DFT results

DFT (PBEsol) gives the (001) surface of Ta3Au2 (I4/mmm) (7.6 Å film) a surface energy γ of 1.9 J/m2. r2SCAN meta-GGA predicts that gold incorporated on the palladium sublattice (Au_Pd) (site 1 of 4) in MoPd9Ag2 (P4/mmm) (1 in 18) has an a-axis lattice constant of 3.946 angstrom, a c-axis length of 11.85 angstrom, an average of the 12 shortest interatomic distances from the doping site of 2.753 angstrom and a volume change per atom of 0.737 %. HSE06 hybrid DFT gives a neutral tantalum vacancy (V_Ta) in TaNb5As3P3 (Imm2) (48-atom cell, from the pure elements) (remark: doubtful: it includes the strain energy of another functional's geometry) a defect formation enthalpy ΔHf of 4.3 eV. SevenNet-l3i5 (machine-learned potential) predicts that the (010) surface of HfZr3NbN5 (Imm2) (4.5 Å film) has a surface energy γ of 1.2 J/m2. MS0 predicts that a neutral Cu vacancy in Sc2PdCu (Fm-3m) (32-atom cell) has an electronic density of states near the Fermi level (within about 0.4 eV) of 0.662 states/eV per atom. r2SCAN+D4 gives strontium incorporated on the rubidium sublattice (Sr_Rb) (7-fold site) in Rb2LiAsO4 (P21) (1 in 8) (remark: doubtful: it includes the strain energy of another functional's geometry) an energy of substitution of -0.2 eV. DFT (PBEsol) predicts that the (010) surface of AgAlS2 (Pna21) (7.9 Å film) has a CBM depth below vacuum of 4.0 eV. PET-OMat-S+D3(BJ) (machine-learned potential) predicts that a neutral Al vacancy (site 1 of 5) in GaAl5N6 (P3m1) (48-atom cell, from the pure elements) has a defect formation enthalpy ΔHf of 9.0 eV. HISS gives orthorhombic Co2Si an electronic density of states near the Fermi level (within about 0.4 eV) of 0.164 states/eV per atom, a spin polarization P close to the Fermi level of 28.11 % and a largest local magnetic moment (spin contribution) of 1.568 Bohr magnetons. AM05 predicts that Mg3CdZn2O6 (Pmm2) has a theoretical widest gap in the density of states around EF of 1.278 eV and a theoretical gap between the highest occupied and lowest unoccupied levels of 1.278 eV. PET-OMAD-S (machine-learned potential) predicts that Hf2CuAuZn8 (Immm) has a compression modulus of 115 GPa. PET-OMat-S (machine-learned potential) gives Sr5Pt2Sn (I4/mcm) a Hill shear modulus of 16.45 GPa, an isotropic Young's modulus in the Voigt–Reuss–Hill (VRH) scheme of 42.05 GPa, an elastic constant C11 of 52.35 GPa, an elastic constant C12 of 25.60 GPa, an elastic constant C13 of 22.58 GPa and an elastic constant C33 of 40.91 GPa. r2SCAN meta-GGA gives a neutral rubidium vacancy (V_Rb) in RbNaZnS2 (C2/c) (30-atom cell) an average nearest-neighbor outward relaxation at the defect site of 0.003 angstrom and a maximum host-atom displacement of 0.450 angstrom. HSE06 hybrid DFT gives neutral antisite indium on the aluminum sublattice (In_Al) (next to 4 Sb) in In2AlPSb2 (P3m1) (48-atom cell, from the pure elements) (remark: doubtful: it includes the strain energy of another functional's geometry) a defect formation enthalpy ΔHf of 0.2 eV. WC predicts that Al2S2Te (I41md) (remark: doubtful: it includes the strain energy of another functional's geometry) has an enthalpy of formation of -0.9 eV atom⁻¹. DFT (PBEsol) predicts that the (110) surface of Li2ZnSi (F-43m) (8.5 Å film) has a WF of 3.2 eV. DFT-LDA gives the (100) facet of YSc2Sb3 (I4/mmm) (6.3 Å film) (remark: doubtful: it includes the strain energy of another functional's geometry) a surface energy γ of 1.3 J/m2. DFT (PBEsol) predicts that copper incorporated on the hafnium sublattice (Cu_Hf) in zircon-type HfSiO4 (1 in 8) (remark: doubtful: the moment doesn't fit the electron count, so bands are partly filled on this k-mesh) has a net spin magnetisation per cell of 2.895 Bohr magnetons and a largest local magnetic moment (spin contribution) of 0.938 Bohr magnetons. r2SCAN meta-GGA predicts that Sc2Al3SiGe (Cm) has a density ρ of 3.733 g/cm3, a mean distance to the closest neighbouring atom of 2.574 angstrom, an a-axis lattice constant of 9.691 angstrom, a lattice parameter b of 3.925 angstrom, a c-axis length of 6.427 angstrom and an interaxial angle β in the conventional cell of 98.79 °. DFT (PBEsol) predicts that Cl substituting for P in Pa3P4 (I-43d) (1 in 16) has an electronic density of states near the Fermi level (within about 0.4 eV) of 1.334 states/eV per atom. r2SCAN meta-GGA gives the (001) facet of Ni2AuCu8 (C2/m) (11.0 Å film) a mean distance to the closest neighbouring atom of 2.454 angstrom, a height difference between the highest and lowest nuclei in the film of 10.47 angstrom and a min. internuclear distance of 2.416 angstrom. HSE06 hybrid DFT gives Ba2MgAl2As4 (C2/m) a theoretical widest gap in the density of states around EF of 0.861 eV and a theoretical gap between the highest occupied and lowest unoccupied levels of 0.861 eV. DFT (PBEsol) gives cadmium incorporated on the aluminum sublattice (Cd_Al) (next to 8 Al and 4 Ti) in TiTaAl4 (I-4m2) (1 in 16) an electronic density of states near the Fermi level (within about 0.4 eV) of 0.504 states/eV per atom. r2SCAN+SOC predicts that the (100) facet of CsK2Au2 (Cmc21) (7.7 Å film) has a theoretical band gap of 0.0 eV. DFT (PBEsol) predicts that ZrSiC2 (P3m1) has an a-axis lattice constant of 3.302 angstrom and a c-axis length of 22.24 angstrom. HSE03+SOC gives a 2D sheet of TaNbAgS4 (P3m1) (2 layers) a theoretical band gap of 0.0 eV. PBEsol+DMFT gives orthorhombic YTiO3 a largest lasting magnetic moment of any d shell in the paramagnetic regime of 0.874 Bohr magnetons and a largest unscreened (instantaneous) d-shell local moment of 1.333 Bohr magnetons. r2SCAN-L gives the (110) surface of thortveitite-type Ca2As2O7 (C2/m) (16.6 Å film) (remark: doubtful: the cells may differ in a second way, such as a distortion that only some of them made, so their differences needn't come from the stated change) an E_vac − E_VBM of 6.5 eV. mBEEF gives MoTe2 (P-6m2) a theoretical widest gap in the density of states around EF of 1.036 eV and a theoretical gap between the highest occupied and lowest unoccupied levels of 1.036 eV. In the lab, MoTe2 (phase not stated) shows a band gap of 1.0 eV (layer-type structure). rMS-RPBEl gives a neutral Si vacancy (6-fold site) in Ni2Si3 (P63/mmc) (40-atom cell) an electronic density of states near the Fermi level (within about 0.4 eV) of 0.332 states/eV per atom. r2SCAN+D3(BJ) predicts that a sheet of tetragonal BiOCl (P4/nmm) (2 layers) has a cleavage energy of 0.4 J/m2. HSE06 hybrid DFT predicts that mercury incorporated on the aluminum sublattice (Hg_Al) (next to 1 Al and 4 Au) in Ba2Au2Al6Si3 (I4mm) (1 in 12) has an energy of substitution of 0.8 eV.